trigonal Hg$_{8}$S$_{7}$Se (P3m1)
functional: Stillinger-Weber (force field)
minimum optical phonon frequency ω$_{min}$ at the Γ point (imaginary modes negative): 19.66 cm⁻¹

tetragonal RbIF (I4/mmm)
functional: DFT-LDA
theoretical smallest direct gap: 1.397 eV